Simulation summary

- Al2SeS in P-6m2: PBE+D4 low-frequency dielectric constant 8
- Hf2N2S in P63/mmc: r2SCAN meta-GGA low-frequency dielectric constant 20
- Al4AsPSb2 in Pm, at 4.5 GPa: DFT (PBE) (remark: doubtful) low-frequency dielectric constant 12
- ordered Sc0.5Al0.5N in P3m1, +3% biaxial strain parallel to (0001): DFT (PBE) low-frequency dielectric constant 13